DFT results

r2SCAN gives Hf2MgSrO6 (space group I-42m) a calculated E_gap of 4.47 eV.

PBE+D3(BJ) predicts that Fe substituting for Al (site 2 of 4) in Al2SeS (space group R3m) (6.25% Fe) (remark: doubtful: the moment doesn't fit the electron count, so bands are partly filled on this k-mesh) has a net spin magnetisation per cell of 3.171 μ_B and a maximum local spin moment of 2.793 μ_B.